DFT results

| Crystal | System | Method | Remark | Ground-state intrinsic atomic orbital (IAO) charge on the zirconium atom [e] |
|---|---|---|---|---|
| o-Hf$_{0.5}$Zr$_{0.5}$O$_{2}$(100)/a-SiO$_{2}$ heterostructure | Zr atom (bonded to 6 O at 2.00 to 2.23 Å; 1.2 Å into the orthorhombic Hf0.5Zr0.5O2 from the interface) in a stack | HSE06 | one small model of the interface; the alloy is an ordered stand-in | 1.63 |